Q: What does MACE-MPA-0 (machine-learned potential) give for a neutral N vacancy (next to 1 Al and 3 Ga) in GaAlNP (space group P3m1) (36-atom cell, from the pure elements)?
A: The formation energy is 2.92 eV.